Computed values

Formula & Space group & Case & Method & Remark & Result \\
\hline
ferroelectric lithium tantalate & - & C at an interstitial site & DD-RSH-CAM & a lower state may be missing; this method missed its lab check & maximum stable charge state 4 e; q_min (lowest stable charge state) -2 e \\
nickel monosilicide & No. 62 & free-standing (010) nanofilm (thickness 1.17 nm), 7 layers of atoms, upper face decorated with ordered nitrogen adatoms at an areal density of 3.5 nm⁻² & r2SCAN & not checked against measurements & adsorption energy per N atom relative to ½ N2 (negative = bound, no ZPE) -1.14 eV \\
rhombohedral LAO & No. 167 & Mg atom occupying an Al lattice site, lowest-energy configuration for each charge state & HSEsol & not checked against measurements & ε(0/1-) − Ev 0.25 eV \\
gaseous AsH2(NEt2) & - & name: (diethylamino)arsine & ωB97M-V//ωB97X-D3(BJ) & not checked against measurements; the ion is at best metastable & AIE 7.54 eV; adiabatic electron affinity -0.63 eV \\
shorted KNbO3 FeCAP (P4mm phase, (001) orientation) with LaO-terminated LaNiO3(001) on both sides & - & single-domain NbO2-terminated slab, 17 cation layers thick, cubic perovskite LaNiO3 constrained to the slab's in-plane lattice, abrupt contacts & RPBE on r2SCAN+rVV10 geometries & the same calculation in HSE06 missed its lab check; sensitive to the k-mesh; carriers spilled into the film in r2SCAN+rVV10, so barriers and fields reflect a pinned band edge, not the interface; rough, as the potential in the film isn't linear & electron Schottky barrier height with polarization pointing away from the interface -0.35 eV; Schottky barrier for electrons ΦBn (P toward the contact) -0.39 eV; EF − EV at the interface that the polarisation points away from 1.98 eV; Φp (P pointing toward the interface) 2.02 eV \\
one vanadium atom on an unsupported 1T-PtSe2 monolayer with two selenium vacancies, one on each side, at the closest possible distance & - & - & rev-vdW-DF2 on r2SCAN+rVV10 geometries & the same calculation in r2SCAN+rVV10 missed its lab check; may not be converged & transition-state energy relative to the isolated atom, for passage through the sheet -4.82 eV; transition-state energy for passing through the sheet, relative to an adatom on the pristine sheet -1.75 eV \\
tetragonal (P42/nmc) HfO2 with Y on 6.25% of the cation sites, Ti on 3.12% of the cation sites and compensating vacancies on 1.56% of the O sites & - & stress-free, one quasi-random Hf29Y2TiO63 cell & PBEsol & not checked against measurements & computed band gap Eg (counting any defect levels) 3.6 eV \\
isolated neutral Ni–Cs diatomic system & - & ΔE = E_pair − ΣE_atom, lowest electronic state identified & scalar-relativistic r2SCAN & not checked against measurements & interaction energy at a separation of 2.2 Å -0.707 eV \\